[DD-PBE0 on HSE06 geometries] monoclinic HfO2 (P21/c), Mn on Hf's site, charge -1, spin 2, about C1 symmetry, nucleus: O with 2 Hf at 1.99 to 2.06 Å and 1 Mn at 2.15 Å, 2.15 Å from the atom with the most spin: ¹⁷O A_iso = -13.6 MHz, axial component of the ¹⁷O hyperfine tensor, (A∥ − A_iso)/2 = -2.00 MHz, e²qQ/h for ¹⁷O = -1.10 MHz, spin density integrated over the atom's Voronoi cell = 0.065 electrons
[DD-PBE0 on HSE06 geometries] corundum (aluminium oxide), substitutional carbon on the oxygen site (C_O), charge +3, spin 1/2, about C1 symmetry, nucleus: O with 4 Al at 1.85 to 2.00 Å, 2.51 Å from the atom with the most spin: ¹⁷O A_iso = -17.7 MHz, axial component of the ¹⁷O hyperfine tensor, (A∥ − A_iso)/2 = -6.62 MHz, e²qQ/h for ¹⁷O = 2.79 MHz, spin density integrated over the atom's Voronoi cell = 0.039 electrons